Computed values

formula & system & theory & remark & initial-state chemical shift of the In 1s binding energy from its mean in the defect-free film [eV] & defect-induced initial-state shift in the In 1s binding energy of the same atom [eV] \\
\hline
amorphous InGaZnO4 & In atom (bonded to 6 O; 2.83 Å from the defect) at interstitial H (charge +1; as a hydroxyl; nearest metals Ga at 2.3 Å, Zn at 2.6 Å, In at 2.8 Å, In at 2.9 Å and In at 3.0 Å) & r2SCAN & not checked against measurements; a learned potential made the glass; includes a lasting rearrangement of the glass; without the cell's charged background, about 0.2 eV higher per unit of positive charge; with the core hole its sign may differ & -0.26 & 0.21 \\
amorphous phase of In-Ga-Zn-O with 10:1:1 cation stoichiometry & In atom (bonded to 6 O; 3.31 Å from the defect) at an O vacancy holding one H (charge -1; as H on metal; the missing O was bonded to 3 In; nearest metals In at 2.1 Å, In at 2.2 Å, In at 2.4 Å, Ga at 2.9 Å and In at 3.5 Å) & r2SCAN & not checked against measurements; a learned potential made the glass; it may ionize in a larger cell; metals trap two of the electrons, and in HSE06 such forms are almost never as stable as charge +1; includes a lasting rearrangement of the glass; without the cell's charged background, about 0.2 eV higher per unit of positive charge; with the core hole its sign may differ & -0.48 & 0.09 \\